First-principles data

Crystal & System & Theory & Remark & E(+4/+2) − EV, with EV of amorphous ZrO2 [eV] \\
\hline
an O vacancy with added 2 H near the interface of amorphous ZrO2 on amorphous Al2O3 & 0.1 Å into the amorphous Al2O3 from interface 1 & r2SCAN meta-GGA & one site in one model; the passivant doesn't stay bonded at the defect; the defect moves or rebonds away from this site; a nearby site is lower; a lower state of another sort isn't counted; its depth differs with its charge; the same calculation in HSE06 missed its lab check & 2.68 \\